{"formula": "tetragonal K2 O12 P4 Sr1", "sg": "I-4, no. 82", "case": "Sr self-interstitial (Sr_i)", "xc": "r2SCAN with HSE06 band edges", "remark": "further charges may be stable", "number of unpaired spins in charge state +2": 0.00, "number of unpaired spins in charge state +1": 1}
{"formula": "Li5TaO5", "sg": "C2/m", "case": "W on Ta's site", "xc": "r2SCAN with HSE06 band edges", "number of unpaired spins in charge state +1": 0.00, "number of unpaired spins in charge state 0": 1, "number of unpaired spins in charge state -1": 2}
{"formula": "monoclinic In1 S3 Si1", "sg": "C2/m, no. 12", "case": "S-site F (F_S), lattice site 4i, frac. coords [0.31, 0, 0.11]", "xc": "r2SCAN+rVV10 with HSE06 band edges", "number of unpaired spins in charge state +1": 0.00, "number of unpaired spins in charge state 0": 1, "number of unpaired spins in charge state -1": 0.00}
{"formula": "monoclinic Ag2 O3 S1", "sg": "P2_1/c, no. 14", "case": "O-site N (N_O), Wyck. 4e, frac. coords [0.16, 0.62, 0.13]", "xc": "r2SCAN with HSE06 band edges", "number of unpaired spins in charge state +1": 2, "number of unpaired spins in charge state 0": 1, "number of unpaired spins in charge state -1": 0.00}
{"formula": "orthorhombic Ba1 In2 Se4", "sg": "Fddd, no. 70", "case": "Se self-interstitial (Se_i)", "xc": "r2SCAN+rVV10 with HSE06 band edges", "number of unpaired spins in charge state +2": 0.00, "number of unpaired spins in charge state +1": 1, "number of unpaired spins in charge state 0": 0.00, "number of unpaired spins in charge state -2": 0.00}
{"formula": "alpha-Ga4GeO8", "sg": "C2/m, no. 12", "case": "O self-interstitial (O_i)", "xc": "r2SCAN with HSE06 band edges", "number of unpaired spins in charge state +2": 0.00, "number of unpaired spins in charge state +1": 1, "number of unpaired spins in charge state 0": 0.00, "number of unpaired spins in charge state -2": 0.00}
{"formula": "monoclinic B2 S4 Sr1", "sg": "P2_1/c, no. 14", "case": "B self-interstitial (B_i)", "xc": "r2SCAN with HSE06 band edges", "number of unpaired spins in charge state +3": 0.00, "number of unpaired spins in charge state +1": 0.00, "number of unpaired spins in charge state 0": 1, "number of unpaired spins in charge state -1": 0.00}
{"formula": "C18H6F6N2O4", "sg": "P21/c", "case": "F vacancy, site 4e at 0.33 0.02 0.72", "xc": "r2SCAN+rVV10 with HSE06 band edges", "remark": "further charges may be stable", "number of unpaired spins in charge state 0": 1}
{"formula": "Ba2ZnMoO6", "sg": "Fm-3m", "case": "N on O's site", "xc": "r2SCAN with HSE06 band edges", "number of unpaired spins in charge state +3": 0.00, "number of unpaired spins in charge state +2": 1, "number of unpaired spins in charge state +1": 0.00, "number of unpaired spins in charge state -1": 0.00}
{"formula": "cubic double perovskite Sr2AlNbO6", "case": "vacancy on the O sublattice (V_O)", "xc": "r2SCAN with HSE06 band edges", "number of unpaired spins in charge state +2": 0.00, "number of unpaired spins in charge state +1": 1, "number of unpaired spins in charge state 0": 0.00, "number of unpaired spins in charge state -1": 1}
{"formula": "orthorhombic Br6 Sr1 Th1", "sg": "Pmma, no. 51", "case": "Br self-interstitial (Br_i)", "xc": "r2SCAN+rVV10 with HSE06 band edges", "number of unpaired spins in charge state +1": 0.00, "number of unpaired spins in charge state 0": 1, "number of unpaired spins in charge state -1": 0.00}
{"formula": "foordite (SnNb2O6)", "case": "vacancy on the Sn sublattice (V_Sn)", "xc": "r2SCAN with HSE06 band edges", "number of unpaired spins in charge state 0": 0.00, "number of unpaired spins in charge state -1": 1, "number of unpaired spins in charge state -2": 0.00}
{"formula": "hexagonal Al1 La3 S7 Zn1", "sg": "P6_3, no. 173", "case": "S-site N (N_S), on the 2b lattice site, (x, y, z) = (1/3, 2/3, 0.78)", "xc": "r2SCAN with HSE06 band edges", "number of unpaired spins in charge state +3": 0.00, "number of unpaired spins in charge state 0": 1, "number of unpaired spins in charge state -1": 0.00}
{"formula": "orthorhombic B1 Co1 Mg1 O4", "sg": "Pnma, no. 62", "case": "B-site Be (Be_B)", "xc": "r2SCAN with HSE06 band edges", "remark": "further charges may be stable", "number of unpaired spins in charge state 0": 1, "number of unpaired spins in charge state -1": 0.00}
{"formula": "Ta2Ni3S8", "sg": "Pbam", "case": "Mn on Ni's site, site 4g at 0.15 0.27 0", "xc": "r2SCAN with HSE06 band edges", "number of unpaired spins in charge state +1": 4, "number of unpaired spins in charge state 0": 3}
{"formula": "CdAl4As4Se", "sg": "R3m", "case": "Se vacancy", "xc": "r2SCAN with HSE06 band edges", "remark": "further charges may be stable", "number of unpaired spins in charge state +2": 0.00, "number of unpaired spins in charge state 0": 0.00, "number of unpaired spins in charge state -1": 1, "number of unpaired spins in charge state -2": 0.00}